Simulation summary

HgBeTe₂ (mercury beryllium telluride) (space group Pmc2₁, no. 26) / r²SCAN and r²SCAN+rVV10 / static dielectric constant: 13.6
SnZnAg₂Te₂S₂ (space group Fmm2, no. 42), electron transport / HSE06 + SOC / maximum power factor per unit relaxation time (PF/τ) for Seebeck magnitudes ≥ 100 μV/K at 300 K: 1.3 ×10¹⁰ W/(m K² s) / maximum power factor per unit relaxation time (PF/τ) for Seebeck magnitudes ≥ 100 μV/K at 600 K: 7.2 ×10¹⁰ W/(m K² s) / maximum power factor per unit relaxation time (PF/τ) for Seebeck magnitudes ≥ 100 μV/K at 900 K: 21 ×10¹⁰ W/(m K² s)